With r2SCAN shifted to the HSE06 gap + spin-orbit coupling, we obtain for lisiguangite (BiCuPtS3) a n_a(589 nm) of 4.39, an index of refraction along b at a wavelength of 589 nm of 4.07 and a refractive index n_c at 589 nm of 4.40. With r²SCAN, we obtain for LaScGa2Al2 [P-3m1, no. 164] a bulk modulus of 78 GPa. Calculations on Sr2MgRh2 [P4/mbm, no. 127] with r²SCAN yield an ε′(633 nm) of -0.10 and an imaginary permittivity ε″ at 633 nm of 17. Calculations on V4CrFe [P4/mmm, no. 123] with r²SCAN yield an optical absorption per unit volume of a small spherical particle in water between 400 and 700 nm of 9.5 μm²/μm³ and an optical absorption per unit volume of a small spherical particle in water between 700 and 1350 nm of 4.1 μm²/μm³. With r²SCAN, we obtain for La2MgPd4Zn3 [P-4m2, no. 115] an orbital-resolved DOS at E_F for La 5d (eV⁻¹ per La atom) of 0.90, an orbital-resolved DOS at E_F for La 4f (eV⁻¹ per La atom) of 0.096, an orbital-resolved DOS at E_F for Pd 4d (eV⁻¹ per Pd atom) of 0.14 and an orbital-resolved DOS at E_F for Zn 3d (eV⁻¹ per Zn atom) of 0.008. Calculations on Y3Cu2Sn4 [C2/m] with r²SCAN yield a number of 4d electrons per yttrium atom in filled states of 2.1, a mean energy of the filled yttrium 4d states measured from the Fermi level of -2.20 eV, a number of 3d electrons per copper atom in filled states of 9.7, a mean energy of the filled copper 3d states measured from the Fermi level of -3.42 eV, a number of 5s electrons per tin atom in filled states of 1.3 and a mean energy of the filled tin 5s states measured from the Fermi level of -8.01 eV. With HSE, we obtain for C12H16S2 [Pc, no. 7] a calculated VBM–CBM gap of 4.6 eV. With r2SCAN+rVV10, we obtain for K3SnAs3 [Cm, no. 8] a mean Bader atomic volume of potassium of 23.3 Å^3, a mean Bader atomic volume of tin of 33.4 Å^3 and a mean Bader atomic volume of arsenic of 37.6 Å^3. Calculations on V12Ge3Si [Pmmm, no. 47] with r²SCAN yield an orbital-resolved DOS at E_F for V 3d (eV⁻¹ per V atom) of 1.42, an orbital-resolved DOS at E_F for Ge 4s (eV⁻¹ per Ge atom) of 0.015, an orbital-resolved DOS at E_F for Ge 4p (eV⁻¹ per Ge atom) of 0.17 and an orbital-resolved DOS at E_F for Si 3p (eV⁻¹ per Si atom) of 0.18. With r²SCAN, we obtain for HfFe4As2 [P42/mnm] a Hf spin moment magnitude (with SOC) of 0.20 μB, a Fe spin moment magnitude (with SOC) of 2.58 μB and a net spin moment μ_S from a spin-orbit calculation of 9.61 μB per formula unit. Calculations on BaRhIn [C2/m, no. 12] with r²SCAN yield an imaginary part of the interband dielectric function at 3 eV of 9.0 and an imaginary part of the interband dielectric function at 5 eV of 4.0. With r2SCAN+U, we obtain for CrRuF6 [R-3, no. 148] a slope of E_g versus pressure of -12.0 meV/GPa, a calculated band-gap deformation potential dE_g/d ln V of 0.55 eV, a calculated direct-gap volume deformation potential a_V of 0.24 eV, a logarithmic derivative of the magnetic moment with respect to volume of 0.13 and a bulk modulus under hydrostatic loading of 46.1 GPa. Calculations on CeYbSe3 [Cmcm, no. 63] with r2SCAN+rVV10 yield a reflectance (λ = 450 nm) of 25 %, a reflectance (λ = 550 nm) of 26 %, a reflectance (λ = 633 nm) of 28 % and a reflectance (λ = 650 nm) of 28 %. With r2SCAN+rVV10, we obtain for La12Co5Pt [C2/m, no. 12] a Fermi-level density of states of 0.93 per eV per atom. Calculations on V2MoTe6 [C2/m, no. 12] with r2SCAN+rVV10 yield an elastic stiffness C44 of 28.4 GPa, an elastic stiffness C55 of 22.3 GPa, an elastic stiffness C66 of 21.2 GPa, an elastic stiffness C15 of 8.2 GPa, an elastic stiffness C25 of 2.4 GPa and an elastic stiffness C35 of 15.0 GPa. With r2SCAN shifted to the HSE06 gap, we obtain for CaY2S4 [Cmcm, no. 63] a calculated E_onset − E_g of 0.71 eV, an optical absorption edge at 10 μm⁻¹ (direct transitions only) of 3.57 eV, an α_dir(589 nm) of 0.00 per μm and an ideal solar cell efficiency η (thickness L = 0.5 μm, direct absorption) of 4.6 %. Calculations on Y5Pd2Al [I4/mcm, no. 140] with r²SCAN yield a Fermi-level density of states of 0.94 per eV per atom. With r2SCAN+rVV10, we obtain for RbBaBr3 [Pnma, no. 62] an average partial charge on rubidium by Bader partitioning of 0.85 e, an average partial charge on barium by Bader partitioning of 1.55 e and an average partial charge on bromine by Bader partitioning of -0.80 e. Calculations on Tl2U2SnTe6 [C2/m, no. 12] with r2SCAN+rVV10 yield a net magnetic moment μ of 0.4 μ_B/atom. With HSE, we obtain for CsRbLi4As2 [Pmm2] a calculated VBM–CBM gap of 1.3 eV. With r²SCAN, we obtain for SrInGe [C2/m, no. 12] a reflectance (λ = 450 nm) of 55 %, a reflectance (λ = 550 nm) of 55 %, a reflectance (λ = 633 nm) of 54 % and a reflectance (λ = 650 nm) of 53 %. Calculations on SnGe3Se4 [Pm, no. 6] with r2SCAN+rVV10 yield an elastic stiffness C46 of 1.8 GPa. With r²SCAN, we obtain for W2Ni3Si [P63/mmc, no. 194] a mean atomic spin moment of nickel including its induced spin density of 0.51 μB. Calculations on Ba3NiRu2O9 [P-3m1, no. 164] with r2SCAN+U yield a conduction-band effective mass parallel to the ab plane of 3.0 m₀. Calculations on Ba2PtUS6 [I4/m] with r2SCAN+rVV10 yield a number of 5p electrons per barium atom in filled states of 6.0, a Ba 5p-band center vs. VBM (occupied states) of -12.53 eV, a number of 5d electrons per platinum atom in filled states of 8.6, a Pt 5d-band center vs. VBM (occupied states) of -2.72 eV, a number of 6d electrons per uranium atom in filled states of 3.0 and a number of 5f electrons per uranium atom in filled states of 2.9. Calculations on CePt2Zn [P63/mmc, no. 194] with r²SCAN yield a Fermi-level DOS including spin-orbit effects of 1.22 per eV per atom. With HSE, we obtain for SnPTe3 [Pc, no. 7] a calculated VBM–CBM gap of 1.1 eV. Calculations on UTeBr3 [P2/c, no. 13] with r2SCAN+rVV10 yield a number of 6d electrons per uranium atom in filled states of 2.3, a number of 5f electrons per uranium atom in filled states of 2.9, a U 5f-band center vs. VBM (occupied states) of -0.87 eV, a number of 5s electrons per tellurium atom in filled states of 1.8, a Te 5s-band center vs. VBM (occupied states) of -10.35 eV and a number of 5p electrons per tellurium atom in filled states of 4.0. With r²SCAN, we obtain for Sc3O4I [Cmcm, no. 63] a hull distance of 77 meV/atom, an energy of cohesion of 6.47 eV/atom, a ρ_calc of 4.61 g/cm3 and a formation energy with SOC of -3.383 eV/atom. Calculations on Ni2Pt6Zn [P42/mnm] with r²SCAN yield a local magnetic moment on Ni of 0.94 μB. With r²SCAN, we obtain for Sc3Pt3Al8 [C2/m] a V/N of 17 Å³/atom. Calculations on the 119Sn Mössbauer spectrum of Ca4SnS5 [I4/mmm, no. 139] with r²SCAN yield a Sn Mössbauer isomer shift with respect to CaSnO3 or SnO2 of 3.91 mm/s, a Mössbauer quadrupole splitting of tin of -0.50 mm/s, a zz component of the Sn electric-field-gradient tensor in its principal axis system of 5.98 ×10²¹ V/m² and a Sn quadrupolar asymmetry parameter η_Q of 0.00.